First-principles data

a wurtzite Zn0.67Mg0.33O(0001) capacitor with Ru(0001) electrodes under short-circuit boundary conditions (8 cation planes thick, ordered alloy with zigzag chains of the rarer cation, hcp Ru strained to fit the film, abrupt single-domain model) was studied in r²SCAN+rVV10 (remark: not checked against measurements), where its perpendicular strain ε⊥ at the centre of the film, measured from bulk with the same in-plane lattice equals 0.4 % and its avg. out-of-plane polar cation–anion offset (bulk) equals 0.61 Å.

Within r²SCAN+rVV10, a tetragonal PbZr0.5Ti0.5O3(001) film (space group P4mm) between two short-circuited SrO-terminated SrVO3(001) electrodes (17 cation planes thick, ending in (Zr,Ti)O2, ordered alloy, cubic perovskite SrVO3 strained to fit the film, abrupt single-domain model) (remark: not checked against measurements) is found to have a perpendicular strain ε⊥ at the centre of the film, measured from bulk with the same in-plane lattice of -1.4 % and an avg. out-of-plane polar cation–anion offset (bulk) of 0.42 Å.